- amorphous InGaZnO4 of low density (4.75 g/cm³), Ga atom (bonded to 4 O; 3.10 Å from the defect) at interstitial H (charge +1; as a hydroxyl; nearest metals Ga at 2.3 Å, Ga at 2.6 Å, In at 2.7 Å, Ga at 2.9 Å and Ga at 3.1 Å): HSE06 on r²SCAN geometries (remark: such values missed their lab check; a learned potential made the glass; includes a lasting rearrangement of the glass) ⁷¹Ga quadrupolar coupling constant C_Q 20.2 MHz
- amorphous Ga-Zn-O with Ga:Zn = 5:1, Ga atom (bonded to 5 O; 2.50 Å from the defect) at an O vacancy holding two H (charge +2; as one H on metal and a hydroxyl; the missing O was bonded to 3 Ga; nearest metals Ga at 1.8 Å, Ga at 1.9 Å, Ga at 2.2 Å, Ga at 3.4 Å and Ga at 3.7 Å): HSE06 on r²SCAN geometries (remark: such values missed their lab check; a learned potential made the glass) ⁷¹Ga quadrupolar coupling constant C_Q -21.1 MHz